r²SCAN+rVV10//rev-vdW-DF2 gives O/Ir(211) (EtCp precoverage 1.6 nm⁻²) (surface cell area 1.82 nm²) (remark: the same calculation in rev-vdW-DF2 missed its lab check on clean surfaces) a reaction energy of formation from gaseous H2O and gaseous H2 of -0.26 eV.

RPBE//rev-vdW-DF2 gives CH2OH adsorbed on Rh(211) precovered with 1.7 hfac per nm² (1.78 nm² cell, hfac: hexafluoroacetylacetonate) (remark: the same calculation in rev-vdW-DF2 missed its lab check on clean surfaces; the layer has a lower arrangement that the search missed; the search may have missed a lower arrangement of the layer) a formation energy taking CH4(g), H2O(g) and H2(g) as reference states of 1.26 eV.